According to r2SCAN+rVV10, an InRu<sub>2</sub>Pa(1 1 0) slab (Fm-3m) has a surface formation energy of 1.33 J/m².